## α-aluminum oxide [R3̄c], interstitial Ru atom, net spin 2 μB at charge +4 and 1 μB at charge +3
HSE06 results
remark: the same atoms are lower as another defect; it has rearranged away from the named sites; an unsure charge correction; such values missed their lab check
relaxation energy in charge state +4, from the equilibrium geometry of charge state +3: 1.03 eV
Huang–Rhys factor on the q = +4 potential energy surface, starting from the q = +3 structure: 13
effective harmonic phonon energy of the q = +4 potential energy curve in the +4/+3 configuration coordinate diagram: 64 meV
relaxation energy in charge state +3, from the equilibrium geometry of charge state +4: 1.09 eV
Huang–Rhys factor on the q = +3 potential energy surface, starting from the q = +4 structure: 14
effective harmonic phonon energy of the q = +3 potential energy curve in the +4/+3 configuration coordinate diagram: 67 meV

## bare W(110), reaction Ru(EtCp)2 → C14H17Ru* + H* (by C-H scission; Ru(EtCp)2 = bis(ethylcyclopentadienyl)ruthenium) at a full inhibitor layer of butylphosphonic acid (bound by BuPO3H2 → PC4H10O3* + ½ H2; 5.4 per nm²), less one molecule per cell,, 1.48 nm² cell, gas at 10 Pa
transition-state theory on optB88-vdW//r2SCAN+rVV10 results
remark: not checked against measurements; an unconfirmed saddle; the reference layer relaxed to a lower form; with estimated vibrations
Arrhenius activation energy of the reaction from the adsorbed state at 250 °C: 1.79 eV
log10 of the forward rate constant from the adsorbed state (s⁻¹) at 250 °C: -4.6
log10 of the backward rate constant (s⁻¹) at 250 °C: 9.0
log10 of the reactive sticking coefficient at 250 °C: -16.6

## tetragonal Ru₂Al₃ [I4/mmm], Os2Al3-type structure, in tension along [001], other stresses relaxed
r2SCAN results
energy relative to the unstrained structure at 15% tensile strain: 136.9 meV atom⁻¹
energy relative to the unstrained structure at 16.2% tensile strain: 152.7 meV atom⁻¹
energy relative to the unstrained structure at 17.5% tensile strain: 171.4 meV atom⁻¹
energy relative to the unstrained structure at 20% tensile strain: 204.8 meV atom⁻¹

## amorphous InGaZnO_x (In/Ga/Zn molar ratio 1/3/2), O atom (neighbours Ga at 1.86 Å (which has 3 O), Ga at 1.88 Å (4 O), Zn at 1.96 Å (4 O); 2.74 Å from the defect) at an O vacancy holding one H (charge 0; as H on metal; the missing O was bonded to 1 Ga and 3 Zn; nearest metals Zn at 1.4 Å, Ga at 1.8 Å, Ga at 3.2 Å, Zn at 3.4 Å and Ga at 3.6 Å)
r2SCAN results
remark: not checked against measurements; a learned potential made the glass; this form is never the stable one in HSE06
Fermi contact coupling A_iso of ¹⁷O: -55.2 MHz
oxygen-17 principal hyperfine parameter A of smallest magnitude: -44.4 MHz
¹⁷O hyperfine tensor eigenvalue of second-largest magnitude: -44.8 MHz
largest-magnitude principal value of the ¹⁷O hyperfine tensor: -76.5 MHz

## SiClOC(CH₃)(CHC(CH₃)(O))(ads) → acac(ads) + SiCl(ads) on CoSi(100) (Co/Si-terminated), acac: acetylacetonate
harmonic transition-state theory on r2SCAN+rVV10//rev-vdW-DF2 results
remark: the same calculation in rev-vdW-DF2 missed its lab check on barriers; the saddle has no imaginary mode on a rigid slab; the slab's lower magnetic state isn't used
lg(k_fwd/s⁻¹) at 200 °C: 7.1
lg(k_fwd/s⁻¹) at 300 °C: 8.1
lg(k_fwd/s⁻¹) at 400 °C: 8.9
log10 of the reverse rate constant in s⁻¹ at 300 °C, per site at unit coverages: 10.8

## the gas-phase dissociative electron attachment e⁻ + CBrI → CBr⁻ + I
PBE0-D3(BJ)//ωB97X-D3(BJ) results
remark: not checked against measurements
thermochemical reaction threshold ΔE(0 K): 0.55 eV

## orthorhombic lutetium monosilicide [Cmcm], 0.2 at.% excess Si
RPBE + dilute-defect thermodynamics results
remark: the same calculation in r2SCAN missed its lab check on diffusion in compounds; a lower path may exist
apparent activation energy for a-axis diffusion by the Si vacancy mechanism at 300 °C, vacancy formation plus migration: 6.89 eV
apparent a-axis diffusion activation energy at 300 °C, Si antisite–vacancy complex mechanism, formation plus migration: 1.97 eV
effective diffusion activation energy parallel to a at 300 °C, divacancy mechanism, including formation and migration terms: 4.75 eV

## monoclinic IGZO [P2/m], interstitial H atom adjacent to a Zn vacancy, with its cations ordered, net spin 1 μB at charge 0 and 0 μB at charge -1
r2SCAN results
remark: one charge is never the lowest (negative U); from an extrapolated curve; such barriers missed their lab check, and real ones can be far lower
electron capture barrier from Marcus theory (initial charge state 0): 1.13 eV
E_b,p (classical, CC diagram, q = -1 before capture): 0.03 eV
Marcus barrier height for hole trapping at the defect with charge -1: 0.03 eV

## H interstitial at the a-SiO₂/a-InGaZnO₄ interface, structural model 2, 5.0 Å into the amorphous SiO2 from interface 2, bonded to 1 O at charge +1, bonded to 1 Si at charge -1
r2SCAN results
remark: one site in one model; shallow levels aren't counted
stable charge state across the a-InGaZnO₄ band gap: 1 e

## Mg-doped layered hexagonal ZnO (33.3% of cation sites, layers held flat), clamped to the wurtzite phase's (0001) plane at +3% biaxial strain, one quasi-random Zn32Mg16O48 cell
LDA results
remark: not checked against measurements
unit-cell dimension a: 3.301 Å
c-axis lattice parameter: 4.462 Å

## amorphous In-Ga-Zn oxide (In:Ga:Zn = 3:1:2), O atom (bonded to 3 In and 1 Ga; 3.18 Å from the defect) at interstitial H (charge -1; as H on metal; nearest metals In at 1.7 Å, Ga at 2.9 Å, In at 3.0 Å, In at 3.4 Å and In at 3.4 Å)
r2SCAN results
remark: such values missed their lab check; a learned potential made the glass; usually not the lowest form at this charge
C_Q(¹⁷O): -2.96 MHz
asymmetry parameter of the nuclear quadrupole interaction: 0.56

## AlH₂(N(CH₃)₂)(ads) → AlH(N(CH₃)₂)(ads) + H(ads) on Al₃Ta(110) (Al-terminated)
r2SCAN+rVV10//rev-vdW-DF2 results
remark: this method puts whole depositions too far uphill
energy of reaction with all species adsorbed separately: 0.73 eV

## gaseous C5F12⁻, doublet, much stretched, anion of: perfluoropentane
ωB97X-D3(BJ) results
lowest Hirshfeld spin population among the carbon atoms: 0.00
highest Hirshfeld spin population among the carbon atoms: 0.45

## zinc-blende GaAs [F-43m], vacancy of As next to interstitial H, charge +2, atom: As with 4 Ga at 2.40 to 2.50 Å, 4.0 Å from the defect
r2SCAN ΔSCF results
remark: such values missed their lab check; one k-point can split like atoms by about 0.3 eV
As 3d core-level shift (CLS) referenced to the ideal bulk crystal: 0.60 eV
initial-state contribution to the As 3d core-level shift relative to the perfect crystal: 0.62 eV
screening contribution to the As 3d binding-energy shift with respect to the pristine crystal: -0.02 eV

## isolated slab with 6 metal-atom layers built from bulk ferroelectric Pca21 ZrO₂ in the (001) orientation, polar axis c, 1×2 cell, with 2 × (OH⁻ added on the positive face and H⁺ added on the negative face) per 53 Å² cell
LDA on r2SCAN+rVV10 geometries results
remark: not checked against measurements; rough, as the bare film leaves this phase
formation energy per pair of surface charges from the clean film and H₂O (negative when energetically favoured): -2.399 eV

## the reaction Me-amd* → CH3NC(CH3)NCH2* + H* on Ru(10-15), Me-amd: N,N'-dimethylacetamidinate
RPBE//rev-vdW-DF2 results
E_TS − E_IS, with the adsorbed reactant as initial state: 0.85 eV

## gas-phase dissociative ionization e⁻ + SiHMeCl2 → SiHMeCl + Cl⁺ + 2 e⁻
CCSD(T)//ωB97X-D3(BJ) results
remark: not checked against measurements
thermochemical reaction threshold ΔE(0 K): 17.73 eV

## tetragonal copper dialuminide [I4/mcm], Pt replacing Al
PBEsol results
remark: not checked against measurements
formation energy above that of the most favorable Pt site, at the Cu-rich extreme where the formation energy of a native defect falls to zero: 0.37 eV
formation energy above that of the most favorable Pt site, at the Al-rich extreme where the formation energy of a native defect falls to zero: 1.71 eV
formation energy relative to the most stable Pt site, at the midpoint of the chemical potential range: 1.04 eV

## ScAl [Pm-3m], interstitial O, under 1 bar each of H2O and H2, if no compound forms
PBEsol on rescaled r2SCAN geometries results
remark: not checked against measurements; beyond the dilute limit, so only a formal value
common logarithm of the equilibrium O-to-host atom ratio in solid solution at 100 °C: 29.3
common logarithm of the equilibrium O-to-host atom ratio in solid solution at 400 °C: 15.4
common logarithm of the equilibrium O-to-host atom ratio in solid solution at 800 °C: 9.2

## amorphous InGaZnO_x (In/Ga/Zn molar ratio 2/1/3), O atom (of a hydroxyl; neighbours Zn at 1.89 Å (which has 4 O), Zn at 2.04 Å (5 O), In at 2.30 Å (6 O); H at 0.970 Å; 0.97 Å from the defect) at interstitial H (charge +1; as a hydroxyl; nearest metals Zn at 2.3 Å, Zn at 2.4 Å, Ga at 2.5 Å, In at 2.9 Å and In at 2.9 Å)
HSE06 ΔSCF on r2SCAN geometries results
remark: a learned potential made the glass; without the cell's charged background, about 0.2 eV higher per unit of positive charge
O 1s core-level shift (CLS) from the mean O binding energy in the pristine film: 1.53 eV

## rhombohedral perovskite LAO, interstitial Na atom, with the pure elements as reservoirs
rev-vdW-DF2 with HSE06 band edges results
remark: a lower state may be missing; not checked against measurements
formation energy with the Fermi level at midgap: 4.61 eV
stable charge state q at midgap E_F: 1 e

## gaseous WH3, name: tungsten trihydride
ωB97M-V//ωB97X-D3(BJ) results
anion relaxation energy (E_relaxed − E_neutral geometry): -0.38 eV

## O-site N dopant in amorphous InGaZnO (In/Ga/Zn = 1/1/4), mean over sites
HISS results
remark: a learned potential made the glass; not checked against measurements, and a related check on crystals missed; the sites that gave a value needn't be typical
energy of reaction of ½N₂ with the oxygen vacancy of charge 0 to give a filled site of charge -1 (Fermi level at the bottom of the conduction band, negative if energetically favourable): -0.26 eV
energy of reaction of ½N₂ with the oxygen vacancy of charge +2 to give a filled site of charge -1 (Fermi level at the bottom of the conduction band, negative if energetically favourable): -1.31 eV

## hexafluoroacetylacetone (enol) adsorbed on Si(100)-(2×1), with one OH and one H on each dimer, and every OH on the same side of the row, coverage 0.85 per nm², intact
HSE06-D3//r2SCAN+rVV10 results
remark: not checked against measurements; at best metastable, as a reacted form is lower in r2SCAN+rVV10
E_ads (negative for stable adsorption): -0.59 eV